Simulation summary

Compound	System	Theory	Remark	Intrinsic-atomic-orbital (IAO) charge of Zn (ground state) [e]
amorphous InGa3Zn2O8 capped with amorphous Al2O3	Zn atom (bonded to 5 O at 1.99 to 2.19 Å; 1.2 Å from the defect's centre; 0.9 Å into the amorphous InGa3Zn2O8 from the interface) at a Ga vacancy with added H (charge 0; 1.5 Å into the amorphous InGa3Zn2O8 from the interface) in a stack	HSE	one small model of the interface; includes a wider rearrangement of the stack; atoms move off their sites	1.54